First-principles data

According to GGA-PBE, a (010)-oriented BaSb₂ surface (space group C2/m) (7.7 Å film) has a work function of 3.28 eV.
At the r2SCAN meta-GGA level, the (112̄0) surface plane of titanium aluminide (TiAl) (space group P6̄m2) (8.5 Å film) shows a work function of 3.39 eV.
According to r2SCAN meta-GGA, a (0001)-oriented C40 vanadium disilicide surface (space group P6₂22) (4.2 Å film) has a work function of 4.36 eV. In experiments on VSi2 (P6222), the work function is 3.2 eV (298 K).
According to GGA-PBEsol, a (100) surface slab of titanium monosilicide (TiSi) (about 10 Å thick) has a work function of 3.01 eV.
According to GGA-PBEsol, a (001)-oriented YbSi surface (space group Cmcm) (7.7 Å film) has a work function of 3.58 eV.
According to GGA-PBEsol, a (110)-oriented B2 AgY surface (12.7 Å film) has a work function of 3.38 eV.
According to PBEsol+D3(BJ), a (100) surface slab of indium bismuthide (InBi) (about 10 Å thick, with Sb for the outermost Bi) has a work function of 4.12 eV.
At the PBEsol+D3(BJ) level, the (110) surface of Cu (space group Fm-3m) (6.3 Å film) shows a work function of 4.44 eV. When it is measured, the work function is 4.5 eV (single crystal, (110) face, angle-resolved photoemission).
According to DFT-LDA, a neutral Sb vacancy (next to 3 Se and 3 Te) in a sheet of Sb2Se2Te (35-atom cell) (remark: doubtful) has a work function of 5.20 eV.
According to r2SCAN meta-GGA, the (100) surface of ε-HfH2 (space group I4/mmm) (5.2 Å film) has a work function of 2.65 eV.
According to GGA-PBE, a (112̄0)-oriented ordered In₀.₅Ga₀.₅P surface (space group R3̄m) (3.8 Å film) has a work function of 4.77 eV.
At the GGA-PBEsol level, the (111) surface of Ni (space group Fm-3m) (5.9 Å film) shows a work function of 5.23 eV. When the (111) surface of Ni (Fm-3m) is measured, the work function is 5.35 eV (fcc, single crystal, (111) face, photoemission).
According to rSCAN, the (110) surface of CsCl-type LiAg (space group Pm-3m) (13.5 Å film) has a work function of 3.64 eV.
According to PBE+D3, a (110)-oriented LiAg₂Cd surface (space group Fm3̄m) (4.7 Å film) has a work function of 3.76 eV.
At the DFT-LDA level, an ultrathin sheet of NbSSe (space group P6₃mc) (2 layers) (remark: doubtful) shows a work function of 5.91 eV.
At the RPBE level, the (100) surface of PtNiGe (space group Pmmn) (7.0 Å film) shows a work function of 4.63 eV.